First-principles data

Crystal; System; Method; Remark; Result
slab model of the monoclinic Hf0.5Zr0.5O2 (010) surface (P21/c, free-standing, 6 cation layers); Hf/Zr alternating plane by plane, after adsorption of 1 NH3 per side per 27 Å² cell; HSE06 on r2SCAN+rVV10 geometries; "not checked against measurements; sensitive to the arrangement of H; the k-mesh can miss a band edge"; "ionization energy of the surface with the higher vacuum level 6.95 eV; ionisation energy I measured to the lower of the slab's two vacuum levels 6.90 eV; electron affinity χ on the side with the higher vacuum level 1.86 eV; χ (surface with lower E_vac) 1.81 eV; computed E_gap (counting any surface states) 5.1 eV"
freestanding ZrO2 membrane with (210) faces and 8 cation layers, derived from the antipolar orthorhombic Pbca polymorph; Miller indices referred to a 10.1 × 5.3 × 5.1 Å cell, clean surface; one-shot HSE06 on r2SCAN+rVV10 orbitals and geometries; "this method missed its lab check; the k-mesh can miss a band edge"; bulk-referenced ionization potential (average of the two surfaces) 7.01 eV
slab model of the monoclinic HfO2 (001) surface (P21/c, free-standing, 6 cation layers); HF uptake: 2 per 26 Å² per face; one-shot HSE06 on r2SCAN+rVV10 orbitals and geometries; "this method missed its lab check; sensitive to the arrangement of H; the k-mesh can miss a band edge"; "bulk-based ionization potential (IP) of the surface with higher E_vac 8.66 eV; ionisation energy I from bulk Ev at the face with lower E_vac 8.09 eV"